Calculated properties

Al₄SiO₈ (P2₁) | r2SCAN | heat of formation: -3.22 eV atom⁻¹
BaRh₂Si₉ (C2/c) | HSE06 | computed smallest direct gap: 0.54 eV
Li₄PdAl₃ (P4̄m2), (112) surface | r2SCAN | surface formation energy: 1.00 J m-2
LiLa2FeO6 (R-3) | HSE06 | average volume per atom: 11.2 A^3/atom
(S8)3(AsI3) (R3m) | r2SCAN | computed band gap Eg: 2.25 eV [experiment: band gap 2.31 eV]
Fe₇Ge (P4/mmm), double counting: fixed, bands: r2scan, kelvin: 600 | r2SCAN+DMFT at 600 K with a fixed double counting, paramagnetic | PM-state E_gap (DMFT): 0.0 eV | largest long-lived local moment along one axis in paramagnetic DMFT: 2.10 μB | highest DMFT-calculated instantaneous local moment along the quantization axis: 2.50 μB
AgInTeSe (Cc) | r2SCAN+rVV10 | heat of formation: -0.41 eV atom⁻¹
YPd₂Al (P6₃/mmc) | r2SCAN | bulk modulus: 113 GPa
CaNi₅ (P6/mmm), (112̄1) surface | r2SCAN | work function: 3.95 eV
CaLaC (C2/m) | r2SCAN | average volume per atom: 31.4 A^3/atom
ordered TiGe₀.₇₅Si₀.₂₅ (P2₁/m) | r2SCAN | heat of formation: -0.66 eV atom⁻¹
MgMnN₂ (R3̄m) | r2SCAN | heat of formation: -0.83 eV atom⁻¹
VB₂O₄ (C2/c) | r2SCAN+U | average volume per atom: 8.0 A^3/atom
MgO2 (Pa-3), (100) surface | r2SCAN | VBM depth below vacuum: 5.93 eV
KTe3O6F (R-3) | diffusion Monte Carlo on cohesion (with LDA's fixed nodes) | E_coh (DMC): 3.57 eV atom⁻¹
V₂IrB₂ (Pnnm) | r2SCAN | modulus of rigidity: 155 GPa | E: 397 GPa
K3Au3Sb2 (R-3m) | HSE06 | Heyd–Scuseria–Ernzerhof (HSE06) bulk modulus B: 19 GPa | HSE06 shear modulus G: 8 GPa | E (HSE06): 22 GPa
Cs₂CoPd₂S₄ (Fmmm) | HSE06 | computed smallest direct gap: 2.19 eV | density ρ: 4.57 g/cc | formation energy ΔEcp relative to the most competing phases: 60 meV per atom
Ti10Sn3Sb3 (P-62m) | r2SCAN+DMFT at 600 K with a fixed double counting, paramagnetic | PM-state E_gap (DMFT): 0.0 eV | mass enhancement m*/m from DFT+DMFT: 1.31 | γ per formula unit (DMFT): 63.0 mJ/(mol K²) | instantaneous local moment from dynamical mean-field theory: 1.654 μB | long-time μ_loc (DMFT): 0.28 μB
BaAg₂SiS₄ (I4̄2m), (211) surface | r2SCAN | surface formation energy: 0.50 J m-2
CaHgZn₂S₄ (I4̄2m) | r2SCAN | average volume per atom: 23.5 A^3/atom
Zn3MnS4 (I-42m) | r2SCAN | average volume per atom: 20.1 A^3/atom
YMn6Sn6 (P6/mmm) | r2SCAN | density ρ: 7.35 g/cc | formation energy ΔEcp relative to the most competing phases: 4 meV per atom | atomisation energy per atom: 3.50 eV atom⁻¹ | DOS at EF: 0.63 per eV per atom
B1 SrSe | HSE06, on the structure from r2SCAN | optical dielectric constant ε∞ calculated with HSE06: 4.64 [experiment: electronic permittivity 4.9 (rock-salt)]
DyNiGe (Pnma) | r2SCAN (remark: 4f moments left out) | total magnetic moment per atom: 0.00 μ_B/atom
Sr₃Ga₄O₉ (P1̄) | r2SCAN | heat of formation: -2.55 eV atom⁻¹
YSb₃S₆ (P2₁/m) | r2SCAN+rVV10 | bulk modulus: 35 GPa
Si₆₂BP (P4̄3m), nonmagnetic calculation | r2SCAN | density ρ: 2.33 g/cc | atomisation energy per atom: 4.67 eV atom⁻¹
Pt₃Te₂ (R32) | r2SCAN+rVV10 | modulus of rigidity: 39 GPa | E: 106 GPa
BaTaO₃ (Pm3̄m) | r2SCAN | bulk modulus: 196 GPa
Mg2ZnP2 (P3m1) | r2SCAN+rVV10 | bulk modulus: 73 GPa
Fe₃Al₂Ge (P6₃/mmc), (101̄1) surface | r2SCAN | surface formation energy: 1.59 J m-2